Computed values

r2SCAN-D4//ωB97X-D3(BJ) predicts that the gas-phase dissociative ionization e⁻ + SiH(NEt2)2 → SiH(NEt2) + NEt2⁺ (rearranged) + 2 e⁻ (remark: not checked against measurements) has a thermochemical threshold at 0 K of 7.46 eV.
harmonic transition-state theory on optB88-vdW//rev-vdW-DF2 predicts that the reaction Ti(CH3CH(CH3)O)2(NH2)* → Ti(CH3CH(CH3)O)(NH2)* + CH3CH(CH3)O* on N/Ti-terminated TiN(100) (remark: the same calculation in rev-vdW-DF2 missed its lab check on barriers) has a 200 °C forward rate constant, log10(k/s⁻¹) of -1.7, a 300 °C forward rate constant, log10(k/s⁻¹) of 0.9, a 400 °C forward rate constant, log10(k/s⁻¹) of 2.7 and a log10 of the site-normalized backward rate constant in s⁻¹ at unit coverages, 300 °C of 8.0.
r2SCAN+rVV10 predicts that a surface Cu atom (bonded to 9 Cu, and to I of the adsorbate; level with the adsorbate-free surface's top heavy atom; one of 5 alike) beside reacted SiH2I2 (split into H2ISi (on Cu) and I (on Cu)) on bare Cu(111) surface (surface coverage 1.14 nm⁻²) (remark: other products may be lower) has a Cu-Cu bond length (min) of 2.50 angstrom, an upper end of the Cu–Cu bond-length range of 2.59 angstrom and a Cu–I bond length to the adsorbate of 2.67 angstrom.
r2SCAN+rVV10 gives SiH3(NMe2) adsorbed on bare hexagonal La2O3(0001) (molecular adsorbate, areal density 0.83 nm⁻²) (remark: not checked against measurements) an adsorption energy, negative when adsorption is favourable of -1.28 eV.
DFT-r2SCAN gives the CsCl-type RuAl(110) / 4 atomic planes of bcc Mo(110) / CsCl-type RuAl(110) junction (listed from the bottom up, matched at 2:4:2 surface cells, strained by up to 3.5%, close-packed rows parallel) (remark: an idealized interface) an interlayer spacing (between the Mo and the upper RuAl) of 2.22 Å, a shortest Mo–Al bond length across the Mo/top RuAl interface of 2.78 angstrom and a shortest Mo–Ru bond length across the Mo/top RuAl interface of 2.60 angstrom.
ωB97M-V//ωB97X-D3(BJ) predicts that gaseous SnMe3(NC4H8) (name: trimethyl(pyrrolidino)tin) (remark: the ion is at best metastable) has a Sn 5p weight in the excess-electron MO of the relaxed anion of 36 %, a Sn 5s weight in the excess-electron MO of the relaxed anion of 16 %, a N 2p weight in the excess-electron MO of the relaxed anion of 14 %, a C 2p weight in the excess-electron MO of the relaxed anion of 13 %, a H 1s weight in the excess-electron MO of the relaxed anion of 6 % and a C 2s weight in the excess-electron MO of the relaxed anion of 5 %.
LAK on r2SCAN geometries gives a Zn atom (bonded to 4 O; 3.92 Å from the defect) at an O vacancy (charge +2; the missing O was bonded to 4 Zn; nearest metals Zn at 2.1 Å, Zn at 2.5 Å, Zn at 2.6 Å, Zn at 2.7 Å and Zn at 3.7 Å) in amorphous oxide of In and Zn in the atomic ratio 1:5 (remark: such values missed their lab check; a learned potential made the glass; includes a lasting rearrangement of the glass) a nuclear quadrupole coupling constant C_Q of ⁶⁷Zn of -20.1 MHz.
PBE0-D3(BJ)//ωB97X-D3(BJ) predicts that the gas-phase dissociative electron attachment e⁻ + YCl2(NHMe) → YCl(NHMe)⁻ + Cl (remark: not checked against measurements) has a thermochemical threshold at 0 K of 4.34 eV.